Calculated properties

Within rev-vdW-DF2, an adlayer of CH3 on Ru/Si-terminated CsCl-type RuSi(110) (0.97 nm² cell) (remark: not checked against measurements) is found to have a mean adsorption energy per adsorbate (negative if bound) (10.3 per nm²) of -1.57 eV.

an adlayer of 1,5-cyclooctadiene on the Ir(211) surface (1.09 nm² cell, cod: 1,5-cyclooctadiene) was studied in rev-vdW-DF2 (remark: not checked against measurements; a forced packing, past saturation), where its mean adsorption energy per adsorbate (negative if bound) (3.7 per nm²) equals -1.55 eV.

Within r2SCAN+rVV10//rev-vdW-DF2, CO/W(110) (1.14 nm² cell) (remark: a forced packing, past saturation) is found to have a mean adsorption energy per adsorbate (negative if bound) (17.6 per nm²) of -1.25 eV.

NH3/Ni(111) (0.85 nm² cell) was studied in RPBE//rev-vdW-DF2 (remark: not checked against measurements; at best metastable in rev-vdW-DF2), where its mean adsorption energy per adsorbate (negative if bound) (7.1 per nm²) equals 0.11 eV.

Within r2SCAN+rVV10//rev-vdW-DF2, surface-bound N(CH3)3 on the Al-terminated (001) plane of theta-phase CuAl2 (1.46 nm² cell) (remark: not checked against measurements) is found to have a mean adsorption energy per adsorbate (negative if bound) (0.7 per nm²) of -1.06 eV, a mean adsorption energy per adsorbate (negative if bound) (1.4 per nm²) of -1.00 eV, a mean adsorption energy per adsorbate (negative if bound) (2.1 per nm²) of -0.94 eV and a mean adsorption energy per adsorbate (negative if bound) (2.7 per nm²) of -0.90 eV.

Within optB88-vdW//rev-vdW-DF2, NH3/CoSi2(111) adlayer system with Si termination (1.12 nm² cell) (remark: not checked against measurements; at best metastable in rev-vdW-DF2) is found to have a mean adsorption energy per adsorbate (negative if bound) (5.4 per nm²) of -0.29 eV.

Within optB88-vdW//rev-vdW-DF2, an adlayer of CH3 on Ru(10-15) (1.35 nm² cell) (remark: at best metastable in rev-vdW-DF2) is found to have a mean adsorption energy per adsorbate (negative if bound) (11.8 per nm²) of -1.76 eV.

a layer of NH3 adsorbed on the silicon/titanium-terminated (131) face of TiSi2 in the C54 structure (indexed with a < b < c) (1.11 nm² cell) was studied in optB88-vdW//rev-vdW-DF2 (remark: not checked against measurements), where its mean adsorption energy per adsorbate (negative if bound) (0.9 per nm²) equals -1.47 eV, its mean adsorption energy per adsorbate (negative if bound) (3.6 per nm²) equals -1.12 eV, its mean adsorption energy per adsorbate (negative if bound) (5.4 per nm²) equals -0.87 eV and its mean adsorption energy per adsorbate (negative if bound) (6.3 per nm²) equals -0.78 eV.

an adlayer of CO on Rh(111) (1.01 nm² cell) was studied in r2SCAN+rVV10//rev-vdW-DF2 (remark: the slab's lower magnetic state isn't used), where its mean adsorption energy per adsorbate (negative if bound) (1.0 per nm²) equals -2.30 eV, its mean adsorption energy per adsorbate (negative if bound) (4.0 per nm²) equals -2.26 eV, its mean adsorption energy per adsorbate (negative if bound) (6.0 per nm²) equals -2.22 eV, its mean adsorption energy per adsorbate (negative if bound) (7.9 per nm²) equals -2.19 eV, its mean adsorption energy per adsorbate (negative if bound) (9.9 per nm²) equals -2.13 eV and its mean adsorption energy per adsorbate (negative if bound) (11.9 per nm²) equals -2.07 eV.

Within RPBE//rev-vdW-DF2, the (321) surface of molybdenum covered with adsorbed ethylbenzene (1.11 nm² cell, PhEt: ethylbenzene) (remark: not checked against measurements) is found to have a mean adsorption energy per adsorbate (negative if bound) (0.9 per nm²) of -0.91 eV, a mean adsorption energy per adsorbate (negative if bound) (1.8 per nm²) of -0.70 eV, a mean adsorption energy per adsorbate (negative if bound) (2.7 per nm²) of -0.22 eV and a mean adsorption energy per adsorbate (negative if bound) (3.6 per nm²) of 0.77 eV.

Si-terminated hexagonal MoSi2(10-11) with an adsorbed layer of CH3 (1.07 nm² cell) was studied in RPBE//rev-vdW-DF2 (remark: not checked against measurements; lies above a mixture of thinner and denser layers in rev-vdW-DF2), where its mean adsorption energy per adsorbate (negative if bound) (7.5 per nm²) equals -1.66 eV.

Within rev-vdW-DF2, PF3/Co(0001) (0.85 nm² cell) (remark: not checked against measurements) is found to have a mean adsorption energy per adsorbate (negative if bound) (1.2 per nm²) of -1.49 eV, a mean adsorption energy per adsorbate (negative if bound) (2.4 per nm²) of -1.51 eV, a mean adsorption energy per adsorbate (negative if bound) (3.5 per nm²) of -1.53 eV, a mean adsorption energy per adsorbate (negative if bound) (4.7 per nm²) of -1.55 eV and a mean adsorption energy per adsorbate (negative if bound) (5.9 per nm²) of -1.08 eV.

an adlayer of NO on Al/Ni-terminated NiAl(110) (0.94 nm² cell) was studied in optB88-vdW//rev-vdW-DF2 (remark: not checked against measurements; the surface itself rearranges; lies above a mixture of thinner and denser layers in rev-vdW-DF2), where its mean adsorption energy per adsorbate (negative if bound) (10.7 per nm²) equals -1.53 eV.

an adlayer of vtms on Cu(111) (0.9 nm² cell, vtms: vinyltrimethylsilane, SiC5H12) was studied in optB88-vdW//rev-vdW-DF2 (remark: not checked against measurements), where its mean adsorption energy per adsorbate (negative if bound) (1.1 per nm²) equals -0.67 eV and its mean adsorption energy per adsorbate (negative if bound) (2.2 per nm²) equals -0.72 eV.

Within optB88-vdW//rev-vdW-DF2, an adsorbed C6H6 layer on Mo–N-terminated β-phase Mo2N(001) (1.08 nm² cell) (remark: not checked against measurements) is found to have a mean adsorption energy per adsorbate (negative if bound) (0.9 per nm²) of -2.49 eV and a mean adsorption energy per adsorbate (negative if bound) (1.9 per nm²) of -2.51 eV.

Within RPBE//rev-vdW-DF2, surface-bound CH3 on the mixed Al/Co-terminated (110) plane of CoAl (0.91 nm² cell) (remark: not checked against measurements) is found to have a mean adsorption energy per adsorbate (negative if bound) (1.1 per nm²) of -1.69 eV, a mean adsorption energy per adsorbate (negative if bound) (3.3 per nm²) of -1.68 eV, a mean adsorption energy per adsorbate (negative if bound) (4.4 per nm²) of -1.68 eV, a mean adsorption energy per adsorbate (negative if bound) (6.6 per nm²) of -1.46 eV, a mean adsorption energy per adsorbate (negative if bound) (7.7 per nm²) of -1.35 eV and a mean adsorption energy per adsorbate (negative if bound) (8.8 per nm²) of -1.24 eV.

an adlayer of chd on Al-terminated RuAl(100) (1.07 nm² cell, chd: 1,3-cyclohexadiene) was studied in optB88-vdW//rev-vdW-DF2 (remark: not checked against measurements; a forced packing, past saturation), where its mean adsorption energy per adsorbate (negative if bound) (3.7 per nm²) equals -1.06 eV.

CH3-covered Si-terminated ZrSi2(021) (c < a < b setting) (0.92 nm² cell) was studied in r2SCAN+rVV10//rev-vdW-DF2 (remark: not checked against measurements; the surface itself rearranges; may be far too high, as forms that rebuild the surface were set aside), where its mean adsorption energy per adsorbate (negative if bound) (9.8 per nm²) equals -1.99 eV and its mean adsorption energy per adsorbate (negative if bound) (10.9 per nm²) equals -1.85 eV.

Within r2SCAN+rVV10//rev-vdW-DF2, an adlayer of cod on Si-terminated IrSi(011) (axes b < a < c) (1.57 nm² cell, cod: 1,5-cyclooctadiene) (remark: not checked against measurements) is found to have a mean adsorption energy per adsorbate (negative if bound) (0.6 per nm²) of -2.36 eV, a mean adsorption energy per adsorbate (negative if bound) (1.3 per nm²) of -2.31 eV, a mean adsorption energy per adsorbate (negative if bound) (1.9 per nm²) of -2.17 eV, a mean adsorption energy per adsorbate (negative if bound) (2.5 per nm²) of -2.06 eV, a mean adsorption energy per adsorbate (negative if bound) (3.2 per nm²) of -1.61 eV and a mean adsorption energy per adsorbate (negative if bound) (3.8 per nm²) of -1.32 eV.

an adsorbed CH3 layer on Sc/Si-terminated ScSi(010) (lattice constants c < a < b) (1.16 nm² cell) was studied in r2SCAN+rVV10//rev-vdW-DF2 (remark: not checked against measurements; the surface itself rearranges; at best metastable in rev-vdW-DF2; the program warned about an electronic state), where its mean adsorption energy per adsorbate (negative if bound) (12.0 per nm²) equals -1.30 eV.

an adlayer of NH3 on Si-terminated MnP-type RhSi(011) (axes b < a < c) (1.58 nm² cell) was studied in r2SCAN+rVV10//rev-vdW-DF2 (remark: not checked against measurements), where its mean adsorption energy per adsorbate (negative if bound) (0.6 per nm²) equals -1.31 eV, its mean adsorption energy per adsorbate (negative if bound) (2.5 per nm²) equals -1.12 eV and its mean adsorption energy per adsorbate (negative if bound) (3.8 per nm²) equals -0.90 eV.

NH3/δ-Ni2Si(100), Ni-terminated surface (lattice constants c > a > b) (1.05 nm² cell) was studied in r2SCAN+rVV10//rev-vdW-DF2 (remark: not checked against measurements), where its mean adsorption energy per adsorbate (negative if bound) (1.0 per nm²) equals -1.37 eV, its mean adsorption energy per adsorbate (negative if bound) (1.9 per nm²) equals -1.30 eV, its mean adsorption energy per adsorbate (negative if bound) (2.9 per nm²) equals -1.19 eV, its mean adsorption energy per adsorbate (negative if bound) (3.8 per nm²) equals -1.09 eV, its mean adsorption energy per adsorbate (negative if bound) (4.8 per nm²) equals -0.93 eV and its mean adsorption energy per adsorbate (negative if bound) (5.7 per nm²) equals -0.83 eV.

Within optB88-vdW//rev-vdW-DF2, surface-bound NO on the mixed N/Ti-terminated (100) plane of TiN (1.07 nm² cell) (remark: not checked against measurements; the surface itself rearranges) is found to have a mean adsorption energy per adsorbate (negative if bound) (13.0 per nm²) of -1.60 eV and a mean adsorption energy per adsorbate (negative if bound) (14.9 per nm²) of -1.49 eV.

Within r2SCAN+rVV10//rev-vdW-DF2, the NO* adlayer on HfSi(210) (Si termination, b < c < a) (1.07 nm² cell) (remark: not checked against measurements; the surface itself rearranges; may be too high, as it was run without spin) is found to have a mean adsorption energy per adsorbate (negative if bound) (11.2 per nm²) of -2.14 eV.